Compound & Symmetry & Method & Compression modulus [GPa] \\
\hline
ordered Mg0.5Zn0.5Se & P63mc, #186 & MACE-MPA-0+D3(BJ) (machine-learned potential) & 56 \\
Cs2NaInCl6 & Fm-3m & GGA-PBE & 18 \\